First-principles data

Na-doped tetragonal (P42/nmc) Hf$_{0.5}$Zr$_{0.5}$O$_2$ with Na on 6.25% of cation sites and compensating vacancies on 4.69% of O sites, zero pressure, one Hf$_{15}$Zr$_{15}$Na$_2$O$_{61}$ SQS / r2SCAN+rVV10 (remark: the tetragonal cell is distorted, and is tetragonal only on average) / mean Born effective charge on Na atoms: 1.14 e / mean Born effective charge on Hf atoms: 5.21 e / mean Born effective charge on Zr atoms: 5.34 e / mean Born effective charge on O atoms: -2.63 e